Simulation summary

h-BN, N–Mg defect pair (N_B–Mg_B), at the measured lattice, charge +2, spin 1/2, about C1 symmetry, nucleus: Mg with 4 N at 1.94 to 2.11 Å, part of the defect, 1.97 Å from the atom with the most spin | r²SCAN on HSE06 geometries | quadrupole coupling eQVzz/h of ²⁵Mg: -13.8 MHz | net spin on the atom (in its Voronoi cell): 0.001 electrons
periclase (MgO), vacancy–N defect pair (V_O–N_O), charge +2, spin 1/2, about C2 symmetry, nucleus: Mg with 5 O at 2.03 to 2.11 Å and 1 N at 2.19 Å, 2.19 Å from the atom with the most spin, mean of 2 alike | hybrid DFT (HSE06) | quadrupole coupling eQVzz/h of ²⁵Mg: 2.95 MHz | field-gradient asymmetry η: 0.21 | net spin on the atom (in its Voronoi cell): 0.037 electrons | net s spin on the atom (in its PAW sphere): 0.002 electrons | net p spin on the atom (in its PAW sphere): 0.007 electrons | net d spin on the atom (in its PAW sphere): 0.005 electrons
wurtzite AlN in P63mc, no. 186, Mg–Be defect pair (Mg_Al–Be_Al), charge -1, spin 1/2, about Cs symmetry, nucleus: Mg with 4 N at 1.98 to 2.20 Å, part of the defect, 2.2 Å from the atom with the most spin | PBEsol on HSE06 geometries | quadrupole coupling eQVzz/h of ²⁵Mg: 15.6 MHz | net spin on the atom (in its Voronoi cell): 0.028 electrons
sapphire (Al2O3), N–Mg defect pair (N_O–Mg_Al), charge 0, spin 1, about C1 symmetry, nucleus: Mg with 5 O at 1.90 to 2.13 Å and 1 N at 2.30 Å, part of the defect, 2.3 Å from the atom with the most spin | PBEsol on HSE06 geometries | quadrupole coupling eQVzz/h of ²⁵Mg: 6.94 MHz | net spin on the atom (in its Voronoi cell): 0.018 electrons
bixbyite In2O3 in Ia-3, no. 206, Zn–Mg defect pair (Zn_In–Mg_In), charge -1, spin 1/2, on the In site with 6 O at a mean 2.18 Å and the In site with 6 O at a mean 2.19 Å, about C1 symmetry, nucleus: Mg with 6 O at 2.10 to 2.18 Å, part of the defect, 2.18 Å from the atom with the most spin | PBEsol on HSE06 geometries (remark: this charge is never the stable one) | quadrupole coupling eQVzz/h of ²⁵Mg: 5.27 MHz | net spin on the atom (in its Voronoi cell): -0.004 electrons
monoclinic Ga2O3, Mg–C defect pair (Mg_Ga–C_O), charge +2, spin 1/2, on the O site with 3 Ga at a mean 1.91 Å and the Ga site with 6 O at a mean 2.00 Å, about C1 symmetry, nucleus: Mg with 5 O at 1.95 to 2.11 Å, part of the defect, 3.64 Å from the atom with the most spin | hybrid DFT (HSE06) | quadrupole coupling eQVzz/h of ²⁵Mg: 13.3 MHz | field-gradient asymmetry η: 0.53 | net spin on the atom (in its Voronoi cell): 0.007 electrons
ordered Hf0.5Zr0.5O2 in Pc, no. 7, Ti–Mg defect pair (Ti_Hf–Mg_Hf), polar orthorhombic phase, Hf and Zr in alternate (001) planes, charge -1, spin 1/2, about C1 symmetry, nucleus: Mg with 6 O at 2.08 to 2.34 Å, part of the defect, 2.1 Å from the atom with the most spin | PBEsol on HSE06 geometries (remark: this charge is never the stable one) | quadrupole coupling eQVzz/h of ²⁵Mg: 4.91 MHz | net spin on the atom (in its Voronoi cell): -0.004 electrons
zinc-blende InP in F-43m, no. 216, vacancy–Mg defect pair (V_P–Mg_In), charge +1, spin 1/2, about C3v symmetry, nucleus: Mg with 3 P at 2.46 Å, part of the defect, 4.65 Å from the atom with the most spin | DD-PBE0 on HSE06 geometries (remark: this charge is never the stable one) | quadrupole coupling eQVzz/h of ²⁵Mg: 23.6 MHz | net spin on the atom (in its Voronoi cell): 0.051 electrons
hexagonal GaN, Mg–Fe defect pair (Mg_Ga–Fe_Ga), charge 0, spin 2, about Cs symmetry, nucleus: Mg with 4 N at 2.02 to 2.14 Å, part of the defect, 3.15 Å from the atom with the most spin | r²SCAN on HSE06 geometries | quadrupole coupling eQVzz/h of ²⁵Mg: 8.33 MHz | net spin on the atom (in its Voronoi cell): 0.002 electrons